Crystal & Symmetry & Case & Functional & Remark & Formation energy [eV] \\
\hline
Al2 K1 Na1 Si2 & P4mm, tetragonal & neutral Al-site vacancy, 48-atom supercell, elemental reference states & AM05 & doubtful: it includes the strain energy of another functional's geometry & 1.74 \\